1. InGaAlP3 (Imm2), +2% biaxial strain in the (001) plane, other dimensions held: PBE+D3(BJ) E_strain 9.257 meV per atom, half-trace of the in-plane stress tensor (compression negative) 3.225 GPa